DFT results

| Formula | Case | Theory | Remark | E(heaped or upright) − E(flat-lying) [eV] |
|---|---|---|---|---|
| 6-atom Co cluster on the β-Si3N4(10-10) surface with NH2 and NH groups at 4.5 and 4.5 per nm², respectively | before reaction with the surface | HSE06+D3(BJ)//r2SCAN+rVV10 | the same calculation in r2SCAN+rVV10 missed its lab check; may include a change of the surface itself; an atom lies within the surface; the program warned about an electronic state; the flat form isn't level | -1.00 |
| supported 3-atom Co cluster on hydroxylated m-HfO2(-111) bearing 2.3 terminal and 2.3 bridging OH groups per square nanometre | before reaction with the surface | PBEsol | the same calculation in r2SCAN+rVV10 missed its lab check; rests on an intact structure that is metastable against reacting with the surface | 0.47 |
| a 4-atom Co cluster on bare Si(100), with buckled dimers (p(2×2)) | unreacted with the surface | r2SCAN+rVV10 | this method missed its lab check; an atom lies within the surface; may include a change of the surface itself; the two forms lie at unlike depths, so it's no preference of shape; rests on an intact structure that is metastable against reacting with the surface; its magnetic state differs between methods; the flat form isn't level | 1.62 |